Q: What does ωB97M-V//ωB97X-D3(BJ) give for the gas-phase dissociation MoMeF⁻ → MoMe⁻ + F (remark: not checked against measurements; a ground state's spin is unsure)?
A: The dissociation energy at 0 K is 5.57 eV.

Q: What does ωB97M-V//ωB97X-D3(BJ) give for the dissociation of gas-phase SiH(OH)2⁺ into Si(OH)2⁺ and H (remark: not checked against measurements)?
A: The dissociation energy at 0 K is 3.96 eV.

Task: estimate the ωB97M-V//ωB97X-D3(BJ) result for the gas-phase dissociation InH(OiPr)⁻ → InH⁻ + OiPr (remark: not checked against measurements).
Answer: dissociation energy at 0 K 3.49 eV

Task: estimate the ωB97M-V//ωB97X-D3(BJ) result for the gas-phase dissociation ZnCl(iPr-amd)⁻ → ZnCl + iPr-amd⁻ (iPr-amd: N,N'-diisopropylacetamidinato) (remark: not checked against measurements).
Answer: dissociation energy at 0 K 2.05 eV

Q: What does ωB97M-V//ωB97X-D3(BJ) give for the gas-phase dissociation FeF2(CO)⁺ → FeF2⁺ + CO (remark: not checked against measurements)?
A: The dissociation energy at 0 K is 1.40 eV.

Q: What does ωB97M-V//ωB97X-D3(BJ) give for the gas-phase dissociation AlMe2(OH)⁻ → AlMe2⁻ + OH (remark: not checked against measurements; the ion is at best metastable)?
A: The dissociation energy at 0 K is 4.52 eV.

Task: estimate the ωB97M-V//ωB97X-D3(BJ) result for the gas-phase dissociation SbOCl3⁻ → SbOCl2 + Cl⁻ (remark: not checked against measurements).
Answer: dissociation energy at 0 K 2.05 eV

Task: estimate the ωB97M-V//ωB97X-D3(BJ) result for the dissociation of gas-phase MoO2(OH)⁺ into MoO(OH)⁺ and O (remark: not checked against measurements; unsure, as CCSD(T) disagrees).
Answer: dissociation energy at 0 K 4.96 eV